With r2SCAN, we obtain for tetragonal barium tantalum titanium oxide (Ba$_{3}$TaTi$_{2}$O$_{9}$) [P4/mmm] (remark: doubtful: it includes the strain energy of another functional's geometry) a formation energy per atom of -3.35 eV atom⁻¹.
Calculations on rhombohedral ordered InP$_{0.8}$Sb$_{0.2}$ [R3m] (ε$_{biax}$ = +1% in the (11-20) plane) with PBEsol yield a cell volume per atom of 27.4 Å³ per atom.
With LDA, we obtain for hexagonal vanadium nitride (VN) [P6$_{3}$/mmc] (+1% biaxial strain parallel to (0001), zero out-of-plane strain) a calculated band gap of 0.00 eV. When unstrained VN (NaCl type, Fm-3m) is measured, the band gap is 0 eV (a metal, no gap).
With PBEsol, we obtain for rhombohedral Ta-Mo-Ru-Co compound Ta$_{4}$Mo$_{2}$RuCo [R-3m] (ε$_{biax}$ = -1% in the (0001) plane) a cell volume per atom of 15.4 Å³ per atom.